Calculated properties

Crystal, Space group, System, Method, Remark, Result
"dried amorphous SiO2, with strained, exposed Si and 1.4 free OH per nm²", -, "C atom (bonded to 3 H and Hf) of intact adsorbed HfCp2Me2, coverage 0.69 per nm²", r²SCAN ΔSCF on r²SCAN+rVV10 geometries, "its lab check passed, but had no case like this; one small patch, and a learned potential made the glass; the surface is metastable, as it has a lower form; partly dissociated, with a bond stretched by over 18%; at best metastable, as a reacted form is lower", "EB(C 1s) (adsorbate-free surface E_vac = 0, calibrated to one experimental line) 289.99 eV"
HCOOH* dissociation to HCOO* + H* on CO/Mo(321) with 9.0 CO species/nm², -, 1.11 nm² cell, rev-vdW-DF2, this method missed its lab check on clean surfaces' barriers; the layer has a lower arrangement that the search missed; the search may have missed a lower arrangement of the layer, "transition-state energy relative to that on the clean surface, both referenced to the gas phase 0.65 eV"
amorphous organosilicate dielectric (SiCOH) with a CH2 bridge fraction of 0.25 (model composition Si32C16O48H32), -, "reaction Si-C + CH3OH → Si-OCH3 + H-C of one molecule with one Si-C bond, at one 1.86 Å bond picked as typical, with the attacked Si bonded to 2 O and 2 C, and the leaving C to 2 H and 2 Si at angles of 108°, 110° and 118° to the bond", r²SCAN+rVV10, this method missed its lab check on reaction energies; the glass is a bond-switching model, "ΔG_rxn (25 °C, each gas at 1 bar) 0.12 eV; ΔG_rxn (400 °C, each gas at 1 bar) 0.75 eV; ΔG_rxn (900 °C, each gas at 1 bar) 1.55 eV"
gaseous YCl2(NiPr2), -, name: dichloro(diisopropylamido)yttrium, ωB97X-D3(BJ), -, Y(center)–Cl(ligand) distance 2.480 Å; r(Y-N) 2.104 Å; angle subtended at Y by two Cl atoms 127 deg; narrowest Cl–Y–N angle 116 deg; maximum Cl-Y-N angle 117 deg
AlN, -, "S_N-Mg_Al complex, charge +1, spin 1/2, about Cs symmetry", HSE06 hybrid DFT, -, total net spin on aluminum atoms 0.00 electrons; total net spin on magnesium atoms 0.03 electrons; total net spin on nitrogen atoms 0.92 electrons; total net spin on sulfur atoms 0.05 electrons
"4H-SiC(000-1), with one H on each top C atom", -, "etch step (*Si)CH3 + H(g) → *Si• + CH4(g) (H• breaking the last C-Si back bond, from the C side; once the site has reacted with 2 H2), 0.98 nm² cell", r²SCAN+rVV10, on the hexagonally stacked one of this polytype's two terraces, C-H distance at the transition state (a bond that the reaction forms) 1.73 Å; scissile C–Si bond length in the transition structure 2.18 Å; lower-bound value of the transition structure's imaginary frequency 937 cm⁻¹
In-Ga-O in the amorphous phase (In:Ga at. ratio 1:1), -, "Ga atom (bonded to 4 O; 2.66 Å from the defect) at interstitial H (charge -1; as H on metal; nearest metals Ga at 1.6 Å, In at 2.0 Å, Ga at 2.7 Å, In at 2.7 Å and Ga at 3.3 Å)", r2SCAN meta-GGA, "not checked against measurements; a learned potential made the glass; usually not the lowest form at this charge; without the cell's charged background, about 0.2 eV higher per unit of positive charge; with the core hole its sign may differ", "initial-state gallium 1s core-electron binding energy minus its mean value in the film without defects -0.04 eV; Ga 1s BE shift (initial state only, same atom, defective minus pristine) -0.03 eV"
RhCl(PF3)2 + SiH2I2 → RhI(PF3)2 + SiH2ClI (gas-phase ligand exchange), -, -, ωB97M-V//ωB97X-D3(BJ), not checked against measurements; the saddle lies below the separated products, "Δ‡H at 298 K (singlet PES, referenced to separated reactants) -58.9 kJ/mol"
CuAu-ordered Ga0.5Al0.5As, P-4m2, "Si_i, an ordered alloy, in the growth that favours it most, with chemical potentials relative to the elements of 0 eV for Si", r²SCAN with HSE06 band edges, a lower state may be missing; not checked against measurements, formation energy at the VBM for charge state -1 5.73 eV; formation energy at the VBM for charge state -2 7.42 eV
sapphire (Al2O3), -, "Si_Al, net spin 1 μB at charge 0 and 0 μB at charge -1, in a metastable form at charge 0", HSE06 hybrid DFT, "it has rearranged away from the named sites; one charge is never the lowest (negative U); such barriers missed their lab check, and real ones can be far lower", "height of the crossing point above the initial-state minimum in the configuration coordinate diagram, electron capture at q = 0 0.03 eV; nonradiative electron capture barrier in the Marcus approximation, charge state 0 before capture 0.02 eV; Marcus activation energy for hole capture by the defect in charge state -1 1.76 eV"
first transition state in the aqueous cleavage of the Si-H bond of Si(SiH3)3-H (a cluster model of silicon) by HF2⁻, -, "no further explicit waters, etchant at 1 mol/L, associative path; at this point: Si-F forms", ωB97M-V/SMD//B3LYP-D4, -, Wiberg bond order between the central Si and the leaving H 0.87; q_IAO(central Si) 0.45 e; IAO charge on the leaving H -0.17 e; Wiberg bond index (WBI) for the incipient Si–F bond 0.34
shorted metal-ferroelectric-metal structure of Pca2_1 Hf0.5Zr0.5O2(001) with O-terminated IrO2(100) as top and bottom electrodes, -, "8 cation planes thick, ordered alloy, rutile IrO2 strained to fit the film, abrupt single-domain model, polarization counted from cubic fluorite, with 1/2 O removed and 1/2 F added for each outermost cation at its top interface, polarized toward the top interface, planes counted from the interface that the polarization points away from", r²SCAN+rVV10, not checked against measurements; an electrode reconstructed; the film became distorted at an interface, cation ⟨q_Bader⟩ in cation layer 7 2.67 e; cation ⟨q_Bader⟩ in cation layer 8 2.63 e
"hydroxylated monoclinic HfO2(-111), with 2.3 terminal OH and 2.3 bridging OH per nm²", -, "O atom (in C3H8AlO2; bonded to H and Al) of the adsorbed product of the step O-AlMe(OiPr)* + H2O → O-Al(OH)(OiPr)* + CH4 (earlier: AlMe2(OiPr) monomer binds at O-H and loses Me as CH4), coverage 0.76 per nm²", PBEsol ΔSCF on r²SCAN+rVV10 geometries, not checked against measurements; the product may have lower forms, "O 1s XPS peak shift in binding energy, referenced to O with 2 bonded H neighbours in H2O vapour -2.94 eV"
"bare NiSi(010), in the setting Pnma, whose b is the shortest axis", -, "C atom (bonded to 3 H and N; C-N 1.45 Å; one of 8 alike) of intact adsorbed Ta(NMe2)5, coverage 0.44 per nm²", RPBE ΔSCF on r²SCAN+rVV10 geometries, "its lab check passed, but had no case like this; the thin slab distorts; the surface is metastable, as it has a lower form; at best metastable, as a reacted form is lower; the hole is probably overscreened in this small cell; a charge-transfer final state, so the main line may lie higher", "binding energy of the C 1s photoemission line (zero at the Fermi level, calibrated using one measured line) 286.77 eV"
amorphous Ga-Zn oxide (Ga:Zn = 5:1), -, "Ga atom (bonded to 4 O at 1.83 to 1.87 Å) (the highest in coupling of 3 such), defect-free, quenched sample 4", r²SCAN with semicore states, such values missed their lab check; a learned potential made the glass, ⁷¹Ga quadrupole coupling C_Q (eQV_zz/h) 15.8 MHz
adlayer of CuCp on Al/Cu-terminated θ-CuAl2(101), -, 1.88 nm² cell, optB88-vdW//rev-vdW-DF2, not checked against measurements; at best metastable in rev-vdW-DF2, "average formation energy per adsorbate at a coverage of 1.6 nm⁻², relative to bulk Cu and gas-phase CH4 and H2 5.21 eV; average formation energy per adsorbate at a coverage of 2.1 nm⁻², relative to bulk Cu and gas-phase CH4 and H2 5.23 eV; average formation energy per adsorbate at a coverage of 3.7 nm⁻², relative to bulk Cu and gas-phase CH4 and H2 5.42 eV"